First-principles data

MS2 predicts that HgGa2As2 in Cmmm (remark: doubtful) has a D(E) averaged from about 0.2 eV below to about 0.2 eV above E_F of 0.379 states/eV per atom.

GGA-PBE gives Mg5HgO6 in C2/m a hole conductivity effective mass (directional harmonic mean) of 0.969 m_e.

r²SCAN predicts that Co2PtSi6 in P-3m1 (in the unit cell of Co2NiSi6) has a D(E) averaged from about 0.2 eV below to about 0.2 eV above E_F of 0.192 states/eV per atom.

r2SCAN+D4 gives Cu6SbAsSe8 in Amm2 (biaxially strained by +1.5% in the (001) plane) a D(E) averaged from about 0.4 eV below to about 0.4 eV above E_F of 0.348 states/eV per atom.

PET-OMAD-S (machine-learned potential) gives MgCdZnSe3 in P3m1 a softest optical mode frequency at q = 0 (negative if unstable) of 37.29 cm^-1.

PBE+D3(BJ) gives WPCl in P-6m2 (external pressure of 0.5 GPa) a length of lattice vector a of 3.005 Å, a lattice constant c of 12.85 Å, a crystallographic density D_x of 8.273 g/cc, a mean nearest-neighbor separation of 2.501 Å, a minimum first-shell coordination distance d_min of P of 2.481 Å and a longest P bond length in the first coordination shell of 2.481 Å.

GGA-PBEsol predicts that ordered Ga0.2Al0.8As in Cm (in the unit cell of GaAl4P5) (remark: doubtful) has a m_e* of 0.29 m_e.

GGA-PBE gives WGa2B2 in Imm2 ((100) biaxial strain, ε_∥ = -2.4%, ε_⊥ = 0) a mean biaxial stress (tension positive) of -10.96 GPa.

rVV10 predicts that ordered GeS0.5Se0.5 in Pmn2_1 (external pressure of 3 GPa) (remark: without LO-TO splitting) has a highest Γ-point phonon frequency of 283 cm^-1.

r²SCAN gives BaSrPt10 in P6/mmm an E_form of -0.58 eV per atom.

GGA-PBEsol gives PdNi in P-6m2 (biaxially strained by +1.5% in the (10-10) plane) a magnetic moment per atom of 0.53 μ_B/atom.

GGA-PBE predicts that magnesium oxide (MgO) (biaxially strained by +2.4% in the (111) plane) has a length of lattice vector a of 4.304 Å, a crystallographic density D_x of 3.360 g/cc, a mean nearest-neighbor separation of 2.152 Å, a minimum first-shell coordination distance d_min of Mg of 2.152 Å, a longest Mg bond length in the first coordination shell of 2.152 Å and a lattice strain Δd/d_0 of the (111) planes of -0.798 %. Experiment gives unstrained MgO (Fm-3m) a density of 3.58 g/cm³ (Irtran 5). Experiment gives unstrained MgO (periclase, Fm-3m) a = 4.2 Å (fully sintered).

SCAN predicts that Pb2SiC in Pmm2 (-2.4% axial strain in the [001] direction) has a calculated band gap E_g of 0.00 eV.

r2SCAN+D3(BJ)-ATM predicts that Ba2ZrTiO6 in Pmm2 (external pressure of 3 GPa) has a volume per atom of 13.6 Å^3/atom.

PET-OMat-S (machine-learned potential) gives FePdB2 in Amm2 (biaxially strained by +1.2% in the (001) plane) a volume per atom of 9.4 Å^3/atom.

GGA-PBEsol predicts that Ge3Hf3N8 in Pm has a crystallographic density D_x of 7.278 g/cc, a mean nearest-neighbor separation of 1.901 Å, a length of lattice vector a of 7.999 Å, a unit-cell edge length b of 3.264 Å, a lattice constant c of 8.500 Å and a β (conventional cell) of 117.2 degrees.